DFT results

## α-cristobalite SiO₂(101) at a hydroxyl coverage of 4.9 nm⁻² (one OH per silanol Si), reaction O-Si(SiCl3)Cl(OH)* + H2O → O-Si(SiCl3)(OH)2* + HCl (co-reactant's ligand exchange; following O-H* + Si2Cl6 → O-Si(SiCl3)Cl2* + HCl and then O-Si(SiCl3)Cl2* + H2O → O-Si(SiCl3)Cl(OH)* + HCl; the grafted Si is bonded to one O of the surface; SiCl3 = trichlorosilyl), 1.63 nm² cell
HSE06-D3(BJ)//r2SCAN+rVV10 results
remark: r2SCAN+rVV10 missed its lab check on barriers; a higher saddle may lie on the way; a lower path may exist
energy barrier relative to the adsorbed reactants: 1.30 eV
E_TS relative to the separated reactants: 0.55 eV
activation barrier for the reverse reaction, starting from the adsorbed products: 0.94 eV

## the gas-phase oxidative addition Rh(Me-amd)(CO)2 + Si2H6 → Rh(Me-amd)(SiH3)2(CO)2, Me-amd: N,N'-dimethylacetamidinate
ωB97X-D3(BJ) results
entropy of the singlet transition state relative to the separated reactants at 298 K and 1 bar: -175.5 J/(mol K)
ZPVE term in the enthalpy barrier for the singlet channel with respect to infinitely separated reactants: 5.7 kJ mol⁻¹

## otherwise clean AlN(11-20), reaction H2(g) + C2H5* → H* + C2H6(g) (exchange with a surface group; the molecule's H atom bonds to the surface group's C atom, and the rest of the molecule stays on the surface) at a surface Al atom, a neighbouring N bears H, 1.07 nm² cell
r2SCAN+rVV10 results
Δμ_z per cell (z outward, surface after the step minus surface before, any gaseous product removed): -0.01 e Å

## aqueous [Zr(P2O7)(H2O)6], square antiprismatic, singlet, ligand bound by 2 phosphoryl O; ligand, in any protonation state: pyrophosphate
ωB97M-V/SMD//B3LYP-D4 with 12 explicit outer waters results
net intrinsic atomic orbital charge of the outer-sphere water molecules: 0.13 e

## β-phase Si₃N₄ (0001) surface with areal densities of 6.0 NH₂/nm² and 6.0 NH/nm², band of the C-C stretch of CH bonded to two C and Hf (mixed with the bend of CH bonded to two C and Hf; C-C stretch of CH3 bonded to C; the highest in wavenumber of 3 such; one mode per cell) at the reacting site after the step N-H* + Hf(MeCp)2Me(OMe) → N-Hf(MeCp)2(OMe)* + CH4, 1.5 nm² cell
rev-vdW-DF2 results
remark: the product may have lower forms
mean bond distance of the stretching bonds: 1.420 Å

## breaking by HF₂⁻ in the presence of NH₄⁺, in water, of the Si-Si bond of an edge Si(OH)₂-Si on a ten-atom silicon cage capped with H (a (100)-face cluster model of silicon), 3 further explicit waters, etchant at 1 mol/L, its parts already together, associative path
ωB97M-V/SMD//B3LYP-D4 results
remark: this method missed its lab check; the change with temperature is unreliable
activation free energy at 80 °C (largest rise from the reactants or any earlier minimum): 60.2 kJ mol⁻¹
log10 of the pseudo-first-order Eyring rate constant per bond in s⁻¹ at 80 °C and 1 mol/L preassociated etchant: 4.0

## Sr-Sn co-doped wurtzite GaN with 16.7% Sr and 16.7% Sn on the cation sites, stress-free, one quasi-random Ga32Sr8Sn8N48 cell
r2SCAN+rVV10 results
remark: not checked against measurements
unit-cell edge length a: 3.360 Å
c lattice parameter: 5.420 Å

## hexagonal gallium(III) nitride, zinc-cadmium pair (Zn_{Ga}–Cd_{Ga}), in its lowest form at each charge
DD-r2SCAN results
remark: not checked against measurements
defect relaxation volume for q = 0: 10.1 Å3
strain derivative of the formation energy in charge state 0 under tensile biaxial strain in the (001) plane: -132 meV/%
dE_f/dε for uniaxial stress ∥ [100] (ε > 0 in tension, q = 0, min. over orientations): -61 meV/%
strain derivative of the defect formation energy for uniaxial stress along [100] (tensile strain positive), charge state 0, maximum over defect orientations: -27 meV/%

## the reaction N2O* → N2* + O* on Ru(0001) precovered with 9.8 CO per nm², 1.02 nm² cell
harmonic transition-state theory on RPBE//rev-vdW-DF2 results
remark: the reactant is unbound in this method, so this means little
log10 of the rate constant of the forward reaction in s⁻¹ at 200 °C: 2.6
log10 of the rate constant of the forward reaction in s⁻¹ at 300 °C: 4.2
log10 of the rate constant of the forward reaction in s⁻¹ at 400 °C: 5.4

## H interstitial in amorphous In-Al-O (In:Al = 2:1), mean over sites
HSE06 + transition-state theory with r2SCAN prefactors results
remark: a learned potential made the glass; not checked against measurements; only 6 of 12 sites gave a value; in r2SCAN it would probably ionise first at most sites; a larger cell would probably lower r2SCAN's barrier at some sites
log₁₀ Γ (Γ in s⁻¹), minimum-barrier hop from metal-bonded H to hydroxyl, charge -1, T = 100 °C: -0.5
log₁₀ Γ (Γ in s⁻¹), minimum-barrier hop from metal-bonded H to hydroxyl, charge -1, T = 250 °C: 3.4
log₁₀ Γ (Γ in s⁻¹), minimum-barrier hop from metal-bonded H to hydroxyl, charge -1, T = 400 °C: 5.6

## Ni interstitial in a-Ta₃N₅, charge +3, Fermi level at mid-gap, mean over cells' lowest sites
r2SCAN+rVV10 on r2SCAN geometries results
remark: not checked against measurements; a learned potential made the glass
insertion energy relative to bulk Ni: -0.43 eV
solution energy relative to a free nickel atom: -5.28 eV

## ZrF₄ in amorphous form, reaction Zr(NH3)2* + 4 F* → Zr vacancy + ZrF4(NH3)2(g) at a top Zr atom (originally bonded to 6 F), 1.39 nm² cell
ωB97M-V//r2SCAN+rVV10 results
remark: not checked against measurements; one site of one small amorphous model
E_des of the etch product: 3.90 eV

## Ge(100)-(2×1):H,OH (one OH and one H per dimer, every OH on the same side of the row) after substituting Cl for 2.3 OH per nm², reaction OH(surface) + HCl(g) → Cl(surface) + H2O(g), 1.28 nm² cell
RPA@PBEsol//r2SCAN+rVV10 results
remark: r2SCAN+rVV10 missed its lab check on metals
average reaction energy from zero to this coverage: -0.60 eV

## adsorbate-free Co(0001), surface Co atom (bonded to H and 9 Co; level with the adsorbate-free surface's top heavy atom; one of 2 alike) beside the adsorbed product of the step H2O → OH* + H* (H2O dissociates at a bond to H), coverage 1.19 per nm²
r2SCAN ΔSCF on r2SCAN+rVV10 geometries results
remark: its calibration, in a metal, may not carry over; the product may have lower forms; about the mean of a spin-split line
Co 2p3/2 binding energy (referenced to the Fermi level, calibrated to one measured line): 778.34 eV

## aminated monoclinic HfO2(001), with 3.8 bridging NH2 and 3.8 bridging OH per nm², Xe atom (no bond to the surface) of reacted XeF2 (split into Xe (with no bond to the surface) and 2 × F (on Hf)), coverage 0.95 per nm²
r2SCAN on r2SCAN+rVV10 geometries results
remark: the surface is metastable, as it has a lower form; other products may be lower
initial-state Bader charge of Xe (no core hole): 0.01 e
Bader charge of Xe with the core hole (hole charge included): 0.97 e
increase in the adsorbate's Bader electron population with the core hole (an overestimate of the charge transfer): 0.09

## intermediate of the gas-phase protolysis Ti(CH3)2Cp2 + HI → Ti(CH3)2CpI + CpH, singlet, whose only reacting bonds are the old Ti-C and the new H-C
r2SCAN-D4//ωB97X-D3(BJ) results
remark: not checked against measurements
H − H(separated reactants) at 298 K: 84.1 kJ mol⁻¹

## alpha-Al2O3 in R-3c, La on Al's site next to Y on Al's site, charge +2, spin 1, about C1 symmetry
DD-PBE0 on HSE06 geometries results
total spin population on the Al atoms: -0.03 electrons
total spin population on the La atoms: 0.04 electrons
total spin population on the O atoms: 2.00 electrons
total spin population on the Y atoms: -0.01 electrons

## zircon-type ZrSiO₄, copper at the silicon position (Cu_{Si}), with the pure elements as reservoirs
HSE results
remark: not checked against measurements
E_f(q = -3, E_F = E_VBM): 19.99 eV

## O_i point defect near the interface of a-HfO₂ on a-InGaZnO₄, 1.1 Å into the amorphous HfO2 from interface 2, bonded to 1 Hf + 1 O + 1 Zn at charge +2, bonded to 3 Hf at charge -2
HSE results
remark: one site in one model; a metastable level; this method missed its lab check; includes rebonding
mass-weighted structural difference between the equilibrium geometries in charge states -1 and -2: 6.9 amu^½ Å

## Rh(hfac)(CO)2 adsorbed on Rh(111) precovered with 15.9 Zn per nm², 1.57 nm² cell, hfac: hexafluoroacetylacetonate
rev-vdW-DF2 results
adsorbate net charge from Bader charge analysis: -1.22 e
change in work function due to adsorption: 0.32 eV
maximum harmonic vibrational wavenumber of the adsorbate: 3105 cm⁻¹

## NbB2 in P6/mmm, Ti migration by the vacancy mechanism, on Nb's site, paired with a vacancy of Nb
RPBE on r2SCAN geometries results
remark: not checked against measurements
vacancy–solute binding energy, positive for attraction: 0.00 eV

## the gas-phase ligand exchange Nb(N(CH3)2)5 + SiH2Cl2 → Nb(N(CH3)2)4Cl + SiH2ClN(CH3)2
ωB97M-V//ωB97X-D3(BJ) results
remark: not checked against measurements
ΔH‡ (298 K, singlet path, vs. separated reactants): 13.4 kJ mol⁻¹

## BaZrO₃ (perovskite, 8 f.u. cell, 1 Nb in place of Zr, 1 N in place of O), lowest arrangement found, stress-free, space group P4, pseudocubic axes a ≤ b ≤ c
DFT-LDA results
remark: the same calculation in r2SCAN+rVV10 missed its lab check
frequency of the soft mode polarized along a: 106 cm⁻¹
soft-mode wavenumber along b: 106 cm⁻¹
frequency of the soft mode polarized along c: 113 cm⁻¹
ratio of the soft-mode dielectric strength to the ionic permittivity along a: 0.11
fractional soft-mode contribution to ε_ion along b: 0.11
soft-mode fraction of the ionic dielectric tensor component ε_ion,cc: 0.11

## aqueous-phase Si–N bond breaking by H₃PO₄ in silicon nitride modeled by the Si(NHSiH₃)(NH₂)₂-NH₂ cluster, 3 further explicit waters, etchant at 1 mol/L, associative path
ωB97M-V/C-PCM//B3LYP-D4 results
remark: this method missed its lab check
second-intermediate free energy referenced to the free reactants (adduct, 25 °C): -6.6 kJ mol⁻¹
Int3 adduct free energy vs. free reactants (25 °C): -40.2 kJ mol⁻¹